r²SCAN run on monoclinic Al5 Ga3 Sr2 [P2, no. 3] (remark: doubtful: it includes the strain energy of another functional's geometry) finished: formation energy = -0.36 eV per atom
GGA-PBE run on AlB2P2Sb [P3m1], at 10 GPa (remark: without LO-TO splitting) finished: highest zone-center phonon frequency = 766 cm⁻¹